Computed values

DFT-r2SCAN gives a (010) slab of ordered Ga0.25Al0.75N (Pmn21) an IP of 5.9 eV.